Calculated properties

According to DFT (r2SCAN), HgCd4S2Te3 (R3m, #160) has a calculated density of 5.841 g cm⁻³, a mean nearest-neighbour distance of 2.666 Å, a lattice parameter a of 4.450 Å, a lattice parameter c of 54.57 Å and an avg. NN distance at the Cd site (4 neighbors) of 2.714 Å.

At the DFT (r2SCAN) level, lanthanum ferrite (LaFeO3) (Imma, #74) shows a calculated density of 6.596 g cm⁻³, a mean nearest-neighbour distance of 2.082 Å, a lattice parameter a of 5.538 Å, a cell parameter along the b axis of 7.872 Å, a lattice parameter c of 5.608 Å and a d_min(Fe–any atom) of 2.006 Å. As measured, LaFeO3 (perovskite, Pnma) has a density of 6.631 g/cm³ (from unit-cell volume).

According to DFT (r2SCAN), LuPd3Au (P1, #1) (P1 site ordering, fraction of unlike pairs = 44%) has a calculated density of 13.49 g cm⁻³, a mean nearest-neighbour distance of 2.817 Å, a lattice parameter a of 4.987 Å, a cell parameter along the b axis of 4.999 Å and a lattice parameter c of 7.639 Å.

At the DFT (r2SCAN) level, Ge4Sn4S2Te5Se (P2/m, #10) shows a calculated density of 5.994 g cm⁻³, a mean nearest-neighbour distance of 2.929 Å, a lattice parameter a of 7.306 Å, a cell parameter along the b axis of 4.227 Å, a lattice parameter c of 14.08 Å and a lattice parameter β (conventional cell) of 99.88 degrees.

At the DFT (r2SCAN) level, InB7P6As2 (P3m1, #156) shows a calculated density of 3.959 g cm⁻³, a mean nearest-neighbour distance of 2.020 Å, a lattice parameter a of 3.190 Å, a lattice parameter c of 25.04 Å and an avg. NN distance at the In site (4 neighbors) of 3.088 Å.

At the DFT (r2SCAN) level, PtCo2Ni2Si10 (R3m, #160) shows a calculated density of 5.930 g cm⁻³, a mean nearest-neighbour distance of 2.298 Å, a lattice parameter a of 3.814 Å, a lattice parameter c of 47.42 Å and an avg. NN distance at the Pt site (8 neighbors) of 2.465 Å.

According to rVV10, CoC4N2H4F2 (Cmmm, #65) (remark: not the ground state) has a calculated density of 2.357 g cm⁻³, a mean nearest-neighbour distance of 1.356 Å, a lattice parameter a of 6.958 Å, a cell parameter along the b axis of 11.34 Å, a lattice parameter c of 3.162 Å and an avg. NN distance at the F site (2 neighbors) of 2.086 Å.

According to DFT (r2SCAN), Sr2ZnAsPO8 (R3m) has a calculated density of 4.816 g cm⁻³, a mean nearest-neighbour distance of 1.756 Å, a lattice parameter a of 5.432 Å, a lattice parameter c of 19.21 Å and an avg. NN distance at the Zn site (6 neighbors) of 2.387 Å.

According to DFT (r2SCAN), GaAl4B3As8 (Cm, #8) has a calculated density of 4.343 g cm⁻³, a mean nearest-neighbour distance of 2.223 Å, a lattice parameter a of 13.23 Å, a cell parameter along the b axis of 7.583 Å, a lattice parameter c of 6.535 Å and a lattice parameter β (conventional cell) of 109.2 degrees.

According to DFT (r2SCAN), MoPtTi (Cmmm) has a calculated density of 12.09 g cm⁻³, a mean nearest-neighbour distance of 2.692 Å, a lattice parameter a of 3.610 Å, a cell parameter along the b axis of 12.54 Å, a lattice parameter c of 4.115 Å and an avg. NN distance at the Ti site (12 neighbors) of 2.824 Å.

At the DFT (PBEsol) level, LaPd4Si (Cmmm) shows a calculated density of 9.456 g cm⁻³, a mean nearest-neighbour distance of 2.620 Å, a lattice parameter a of 5.590 Å, a cell parameter along the b axis of 8.565 Å, a lattice parameter c of 4.348 Å and a mean radius of the first coordination shell around the palladium site of 2.786 Å.

According to rev-vdW-DF2, FeGe2F6 (P-1, #2) has a calculated density of 3.688 g cm⁻³, a mean nearest-neighbour distance of 1.917 Å, a lattice parameter a of 5.098 Å, a cell parameter along the b axis of 5.120 Å, a lattice parameter c of 5.905 Å and an avg. NN distance at the Fe site (4 neighbors) of 2.062 Å.

At the DFT (PBEsol) level, copper(I) hexafluoroantimonate (CuSbF6) (P3m1, #156) shows a calculated density of 3.663 g cm⁻³, a mean nearest-neighbour distance of 1.934 Å, a lattice parameter a of 5.752 Å and a lattice parameter c of 14.21 Å.

At the DFT (PBEsol) level, KGdO2 (R-3m, #166) shows a calculated density of 5.807 g cm⁻³, a mean nearest-neighbour distance of 2.444 Å, a lattice parameter a of 3.497 Å, a lattice parameter c of 18.50 Å and an avg. NN distance at the Gd site (6 neighbors) of 2.330 Å. Experimentally, it has a density of 5.73 g/cm³ (α-NaFeO2 type, X-ray density) and a = 3.51, c = 18.62 Å (α-NaFeO2 type, X-ray powder diffraction).

At the hybrid DFT (HSE06) level, Cd3MgS2Te2 (Pm, #6) shows a calculated density of 4.773 g cm⁻³, a mean nearest-neighbour distance of 2.584 Å, a lattice parameter a of 7.561 Å, a cell parameter along the b axis of 4.376 Å, a lattice parameter c of 7.587 Å and a lattice parameter β (conventional cell) of 109.3 degrees.

At the DFT (r2SCAN) level, Zr6RuSe (P-1, #2) shows a calculated density of 6.906 g cm⁻³, a mean nearest-neighbour distance of 2.604 Å, a lattice parameter a of 5.362 Å, a cell parameter along the b axis of 5.922 Å, a lattice parameter c of 6.023 Å and an avg. NN distance at the Se site (6 neighbors) of 2.616 Å.

At the DFT (r2SCAN) level, Nb3Co2Mo2 (R-3m, #166) shows a calculated density of 9.101 g cm⁻³, a mean nearest-neighbour distance of 2.665 Å, a lattice parameter a of 4.459 Å, a lattice parameter c of 18.71 Å and an avg. NN distance at the Co site (14 neighbors) of 2.891 Å.

According to DFT (r2SCAN), SrY2S3 (P-3m1, #164) (P-3m1 site ordering, fraction of unlike pairs = 17%) has a calculated density of 4.367 g cm⁻³, a mean nearest-neighbour distance of 2.819 Å, a lattice parameter a of 4.014 Å and a lattice parameter c of 19.70 Å.

At the DFT (r2SCAN) level, Zr4SiN5 (R-3m, #166) shows a calculated density of 6.833 g cm⁻³, a mean nearest-neighbour distance of 2.179 Å, a lattice parameter a of 3.106 Å, a lattice parameter c of 40.41 Å and an avg. NN distance at the Si site (6 neighbors) of 2.044 Å.

At the DFT (r2SCAN) level, Lu2N (P63mc, #186) shows a calculated density of 10.71 g cm⁻³, a mean nearest-neighbour distance of 2.350 Å, a lattice parameter a of 3.401 Å, a lattice parameter c of 11.27 Å and an avg. NN distance at the Lu site (3 neighbors) of 2.360 Å.

At the DFT (r2SCAN) level, YZrGe (P4/nmm, #129) shows a calculated density of 6.024 g cm⁻³, a mean nearest-neighbour distance of 2.984 Å, a lattice parameter a of 4.195 Å, a lattice parameter c of 7.921 Å and an avg. NN distance at the Zr site (8 neighbors) of 2.961 Å.

At the hybrid DFT (HSE06) level, Cd5Hg3S7Te (Cm, #8) shows a calculated density of 5.864 g cm⁻³, a mean nearest-neighbour distance of 2.569 Å, a lattice parameter a of 14.66 Å, a cell parameter along the b axis of 8.478 Å, a lattice parameter c of 6.907 Å and a lattice parameter β (conventional cell) of 90.00 degrees.

According to DFT (r2SCAN), Ba2YAuO6 (P4/mmm, #123) (P4/mmm site ordering, fraction of unlike pairs = 33%) has a calculated density of 7.064 g cm⁻³ and a mean nearest-neighbour distance of 2.248 Å.

At the hybrid DFT (HSE06) level, SnMg5Se4Te2 (P3m1, #156) shows a calculated density of 3.695 g cm⁻³, a mean nearest-neighbour distance of 2.643 Å, a lattice parameter a of 4.383 Å, a lattice parameter c of 21.91 Å and an avg. NN distance at the Sn site (3 neighbors) of 2.853 Å.

According to DFT (r2SCAN), simple hexagonal germanium has a calculated density of 6.485 g cm⁻³, a mean nearest-neighbour distance of 2.658 Å, a lattice parameter a of 2.842 Å, a lattice parameter c of 2.658 Å and an avg. NN distance at the Ge site (8 neighbors) of 2.796 Å. Experimentally, Ge (diamond cubic, Fd-3m) has a density of 5.323 g/cm³ (293 K).

At the DFT (r2SCAN) level, Ti2V2C3 (R-3m, #166) shows a calculated density of 5.205 g cm⁻³, a mean nearest-neighbour distance of 2.061 Å, a lattice parameter a of 3.016 Å, a lattice parameter c of 28.39 Å and an avg. NN distance at the V site (6 neighbors) of 2.107 Å.

According to DFT (PBEsol), Ba2IrPdO6 (Fm-3m, #225) (remark: doubtful) has a calculated density of 8.331 g cm⁻³, a lattice parameter a of 8.111 Å and an avg. NN distance at the Pd site (6 neighbors) of 2.091 Å.

According to DFT (PBEsol), NaBi2NbSe6 (C2/m, #12) has a calculated density of 6.025 g cm⁻³, a mean nearest-neighbour distance of 2.639 Å, a lattice parameter a of 15.42 Å, a cell parameter along the b axis of 7.022 Å, a lattice parameter c of 10.70 Å and a lattice parameter β (conventional cell) of 106.5 degrees.

According to DFT (r2SCAN), La5Lu3Sb8 (R-3m, #166) has a calculated density of 6.984 g cm⁻³, a mean nearest-neighbour distance of 3.155 Å, a lattice parameter a of 9.043 Å, a lattice parameter c of 22.09 Å and an avg. NN distance at the Lu site (6 neighbors) of 3.116 Å.

At the hybrid DFT (HSE06) level, CsIBr (C2/m, #12) (C2/m site ordering, fraction of unlike pairs = 100%) shows a calculated density of 3.546 g cm⁻³, a mean nearest-neighbour distance of 3.227 Å, a lattice parameter a of 20.28 Å, a cell parameter along the b axis of 7.025 Å, a lattice parameter c of 10.19 Å and a lattice parameter β (conventional cell) of 118.8 degrees.

At the hybrid DFT (HSE06) level, Ga3Al3P4N2 (P3m1, #156) shows a calculated density of 3.615 g cm⁻³, a mean nearest-neighbour distance of 2.152 Å, a lattice parameter a of 3.609 Å, a lattice parameter c of 18.00 Å and an avg. NN distance at the N site (4 neighbors) of 2.096 Å.

At the DFT (PBEsol) level, Hf2Al (Cmcm, #63) shows a calculated density of 10.92 g cm⁻³, a mean nearest-neighbour distance of 2.938 Å, a lattice parameter a of 3.137 Å, a cell parameter along the b axis of 15.15 Å, a lattice parameter c of 4.912 Å and an avg. NN distance at the Hf site (12 neighbors) of 3.027 Å. In experiments on Hf2Al (I4/mcm), the density is 10.283 g/cm³ (X-ray).